Computed values

HSE06 predicts that a Ge atom (bonded to 1 Si at 2.41 Å and 3 Ge at 2.44 to 2.48 Å; 1.9 Å into the Si0.25Ge0.75 from the interface) in a stack of SiO2 on fully relaxed (001) Si0.25Ge0.75 (remark: one small model of the interface; the alloy is an ordered stand-in) has a ground-state IAO charge of Ge of -0.06 e.
transition-state theory on RPBE with r²SCAN+rVV10's prefactor predicts that a single Mo adatom on one layer of pseudomorphic Ta on W(110) (remark: not checked against measurements; the added element's arrangement is assumed) has a rate constant k_hop(25 °C) per path, easiest direction of 13000 s⁻¹, a rate constant k_hop(100 °C) per path, easiest direction of 580000 s⁻¹, a rate constant k_hop(250 °C) per path, easiest direction of 4.4e+07 s⁻¹ and a rate constant k_hop(400 °C) per path, easiest direction of 4.9e+08 s⁻¹.
PBEsol on HSE06 geometries gives substitutional ruthenium on the hafnium site (Ru_Hf) in monoclinic HfO2 (charge -1, spin 1/2, about C1 symmetry, nucleus: O with 1 Ru at 1.99 Å and 2 Hf at 2.01 to 2.11 Å, 1.99 Å from the atom with the most spin) an isotropic hyperfine parameter a for ¹⁷O of -0.54 MHz, an axial component of the ¹⁷O hyperfine tensor, (A∥ − A_iso)/2 of -6.73 MHz, a quadrupolar coupling constant χ of oxygen-17 of -3.42 MHz and an atomic spin population (Voronoi partitioning) of 0.043 electrons.
r²SCAN+rVV10 predicts that an F atom (bonded to Si of the surface; one of 2 alike) of reacted F2 (split into 2 × F (on Si)) on H/Si(100)-(2×1) (1 ML, one H per dimer atom) (θ = 0.85 nm⁻²) (remark: other products may be lower) has a F(adsorbate)-Si(surface) bond distance of 1.60 angstrom and a height above the topmost non-hydrogen atom of the adsorbate-free surface of 1.3 angstrom.
r²SCAN ΔSCF gives an In atom (neighbours O at 2.07, 2.12, 2.21, 2.23, 2.24 and 2.40 Å; nearest metal Ga at 3.03 Å; 2.66 Å from the defect) at interstitial H (charge +1; as a hydroxyl; nearest metals In at 2.7 Å, Ga at 2.9 Å, In at 2.9 Å, Ga at 3.2 Å and Ga at 3.3 Å) in amorphous multicomponent oxide with In, Ga and Zn cations in a mole ratio of 1:2:1 (remark: not checked against measurements; a learned potential made the glass; includes a lasting rearrangement of the glass; without the cell's charged background, about 0.2 eV higher per unit of positive charge) an In 3d XPS binding energy shift vs. the mean over In atoms in the defect-free film of 0.04 eV.
ωB97X-D3(BJ) gives gaseous Ru(PhEt)⁺ (doublet, cation of: (ethylbenzene)ruthenium) a vibrational zero-point energy of 4.407 eV.
RPBE gives CSL Σ3 asymmetric tilt grain boundary (771)/(113), common axis [1-10], in fcc gold (remark: not checked against measurements) an interfacial work of separation of 1.09 J m⁻².
r²SCAN+rVV10 gives Bi at the coincidence interface of Cu(111) with two sheets of graphene (0.66 nm² per solute atom, 12:13 coincidence of surface unit cells, 16.1° in-plane rotation, strain in graphene of -1.5% and -1.5%) (remark: not checked against measurements; an idealized interface, with no sites tried inside the graphene) a fracture-surface segregation energy of a solute in Cu, from a bulk substitutional site to the Cu fracture surface, negative if bound of -2.81 eV.
r²SCAN-D4//ωB97X-D3(BJ) predicts that the precomplex for the vapor-phase conversion of HfI4 and SiH3NHSiH3 into Hf(N(SiH3)2)I3 and HI (singlet; second reactant: a molecular model of an imide bridge; surface modeled: silicon nitride) (remark: not checked against measurements) has a relative enthalpy ΔH at 298 K (isolated reactants taken as zero) of -37.1 kJ/mol.
PBE0-D3(BJ)//ωB97X-D3(BJ) gives the gas-phase dissociative electron attachment e⁻ + CuH(hfac) → CuH⁻ + hfac (hfac: hexafluoroacetylacetonato) (remark: not checked against measurements) an Eth (thermochemical, 0 K) of 2.38 eV.
transition-state theory on HSE06-D3(BJ)//r²SCAN+rVV10 gives the reaction C4H12NSi* + H2 → C4H13NSi + H* at a full inhibitor layer of bis(dimethylamino)dimethylsilane (bound by SiMe2(NMe2)2 + H* → SiC4H12N* + C2H7N; 2.0 per nm²) on β-Si3N4(0001) with 6.0 OH and 6.0 NH per nm² (1.50 nm² cell, gas at 10 Pa) (remark: r2SCAN+rVV10 missed its lab check on layers' densities and losses; the slab has a lower form) a log10 of the site-normalized net reaction rate in s⁻¹ at 150 °C, with competing channels neglected of -27.9, a log10 of the site-normalized net reaction rate in s⁻¹ at 250 °C, with competing channels neglected of -22.0, a log10 of the site-normalized net reaction rate in s⁻¹ at 350 °C, with competing channels neglected of -18.0 and a log10 of the site-normalized net reaction rate in s⁻¹ at 450 °C, with competing channels neglected of -15.1.
HSE06 gives Mg on In's site next to a vacancy of In in bixbyite In2O3 (space group Ia-3) (in the lowest form on its migration path) (remark: the pair may not be bound; a rival form or path lies close; not checked against measurements) a relaxation volume for q = -4, EF at the VBM of 8.8 Å³ and a ΔV_rel (q = -4, EF = EC) of -14.9 Å³.
r²SCAN ΔSCF on r²SCAN+rVV10 geometries predicts that a C atom (bonded to 3 H and N; C-N 1.48 Å; one of 5 alike) of intact adsorbed Al(NMe2)3 on bare NiAl(110) (coverage 1.08 per nm²) (remark: its lab check passed, but had no case like this) has a C 1s BE (vs. EF, one-point calibration to experiment) of 285.38 eV.
PBEsol on HSE06 geometries gives substitutional carbon on the oxygen site complexed with an oxygen monovacancy (C_O–V_O) in ordered Hf0.5Zr0.5O2 (space group Pc) (polar orthorhombic phase, Hf and Zr in alternate (001) planes, charge +3, spin 1/2, on the O site with 1 Hf and 2 Zr at a mean 2.11 Å and the O site with 2 Hf and 1 Zr at a mean 2.11 Å, about C1 symmetry) a total spin population on the C atoms of 0.61 electrons, a total spin population on the Hf atoms of 0.07 electrons, a total spin population on the O atoms of 0.24 electrons and a total spin population on the Zr atoms of 0.08 electrons.
harmonic transition-state theory on rev-vdW-DF2 gives CHCCHC* → CCHC* + CH* on Rh(111) (remark: this method missed its lab check on barriers; a much lower path may exist) a base-10 logarithm of the forward reaction rate constant in s⁻¹ at 200 °C of -0.7, a base-10 logarithm of the forward reaction rate constant in s⁻¹ at 300 °C of 1.7, a base-10 logarithm of the forward reaction rate constant in s⁻¹ at 400 °C of 3.3 and a log10 of the reverse rate constant in s⁻¹ at 300 °C, per site at unit coverages of 2.0.
r²SCAN+rVV10 on rescaled PBEsol geometries gives (0001) cleavage through a layer of substitutional Sn on Co sites in Co (space group P63/mmc) (4.78 Sn atoms/nm² (1 per 4 primitive surface cells), charge-neutral supercell, cleaved between atomic layers 1.98 Å apart) (remark: not checked against measurements) a change in rigid work of separation per Sn atom relative to the pure crystal of -1.54 eV, an ideal cleavage strength (rigid separation, estimated at the opening where the PBEsol stress peaks) of 27.4 GPa and an estimated change in peak cohesive stress (σ_max − σ_max,pure)/σ_max,pure at the PBEsol peak-traction opening of -25.6 %.